First-principles data

rhombohedral AlInSb₂ (space group R3m)
functional: PBEsol
elastic constant C33: 90.59 GPa
elastic constant C44: 21.61 GPa
Poisson's ratio (Hill average): 0.282
Vickers hardness (empirical estimate): 3.689 GPa
longitudinal speed of sound in a polycrystal: 4.005 km/s
transverse speed of sound in a polycrystal: 2.206 km/s